monoclinic ordered Ga1.5Al0.5O3 (space group Cm, #8) | PBE | mean distance from Ga to its 4 nearest neighbours 1.905 Å